rev-vdW-DF2 gives C in place of one Ru atom 0.7 Å below the Ru(10-10) surface (C relaxes off the site) a height of C relative to the top atomic plane of the clean surface of 0.25 Å, a C offset from the lattice site of 1.43 Å, a distance from the carbon atom to its nearest ruthenium neighbor of 1.92 Å, a C Bader charge of -0.57 e and a maximum host-atom displacement of 0.26 Å.
rev-vdW-DF2 predicts that atomic C on the Si-terminated C54-TiSi2(111) surface (axes a < b < c, 1.5 C atoms/nm², most stable site) (remark: the clean surface is partly reconstructed; a host atom moved far off its site) has a height of C relative to the top atomic plane of the clean surface of 0.07 Å, a distance from the carbon atom to its nearest silicon neighbor of 1.89 Å, a distance from the carbon atom to its nearest titanium neighbor of 2.22 Å and a C Bader charge of -2.40 e.